Simulation summary

| Formula | System | Functional | Closest tantalum–oxygen distance, charge state +5 [Å] | Closest tantalum–oxygen distance, charge state -1 [Å] | Closest tantalum–oxygen distance, charge state -2 [Å] | Closest tantalum–oxygen distance, charge state -3 [Å] | Closest tantalum–beryllium distance, charge state -5 [Å] |
|---|---|---|---|---|---|---|---|
| wurtzite BeO | Ta in an interstitial position | HSE | 1.87 | 1.84 | 1.97 | 2.07 | 1.94 |